First-principles data

formula & symmetry & method & result \\
\hline
TmSCl & Pmmn & r²SCAN+rVV10 & field gradient Vzz (S) 0.96 ×10²¹ V/m²; field gradient's asymmetry (S) 0.76; quadrupole coupling size (S) 1.61 MHz; highest NQR line (S) 0.878 MHz; field gradient Vzz (Cl) -3.90 ×10²¹ V/m²; field gradient's asymmetry (Cl) 0.63 \\
C11H7BF9N3 & P21 & r²SCAN+rVV10 & field gradient Vzz (B) -0.109 ×10²¹ V/m²; field gradient's asymmetry (B) 0.79; quadrupole coupling size (B) 0.107 MHz; highest NQR line (B) 0.059 MHz \\